Calculated properties

When a neutral Te-on-Se antisite in Ca4Te3Se (Pm-3m) (32-atom cell, from the pure elements) is calculated with DFT (r2SCAN), the E_form is 0.45 eV.
When Cd2ZnWO6 (P21/c) is calculated with hybrid DFT (HSE06), the unit-cell edge length a is 5.364 angstrom, the unit-cell edge length b is 5.497 angstrom, the unit-cell edge length c is 9.457 angstrom, the crystal density is 8.231 g cm⁻³, the avg. NN distance r_NN is 1.998 angstrom and the angle between the a and c axes of the conventional cell is 124.4 degrees.